With r²SCAN+SOC, we obtain for SiTe<sub>4</sub>Tl<sub>2</sub>Zn in I-42m, no. 121 (remark: doubtful: it includes the strain energy of another functional's geometry) an energy of formation of -0.32 eV/atom. Calculations on Cd<sub>3</sub>S<sub>3</sub>SeZn in Cm, no. 8 with DFT-HSE06 yield an energy of formation of -0.80 eV/atom. Calculations on Nb<sub>4</sub>S<sub>4</sub>Se<sub>3</sub>Te in Pm, no. 6 with rVV10 yield an energy of formation of -0.92 eV/atom. With SevenNet-l3i5+D3(BJ) (machine-learned potential), we obtain for B1 barium monoxide an energy of formation of -2.63 eV/atom. Experiment gives BaO (Fm-3m) a formation enthalpy of -548 kJ/mol (298.15 K). With DFT-r2SCAN, we obtain for HfMoNiTi in P4mm, no. 99 an energy of formation of -0.24 eV/atom. Calculations on Sr2MgBi2 in Cmc21 with DFT-r2SCAN yield an energy of formation of -0.97 eV/atom. Calculations on NbNi<sub>10</sub>Ta in P-1, no. 2 with MS0 (remark: doubtful: it includes the strain energy of another functional's geometry) yield an energy of formation of -0.15 eV/atom. Calculations on FePb in P6/mmm with DFT-PBEsol yield an energy of formation of 0.33 eV/atom.